We ran r²SCAN+rVV10 on Cs₂NaAl₃F₁₂ (space group R3̄m, no. 166) and found that its ρ_calc is 3.90 g/cm³, its E_hull (compound itself excluded from the hull) is -28 meV per atom and its cohesion energy is 5.07 eV per atom. When Ag2ZrBr6 (space group R-3) is calculated with DD-r²SCANH with spin-orbit coupling, the lowest direct band-to-band transition energy minus band gap in DD-r2SCANH is 0.09 eV.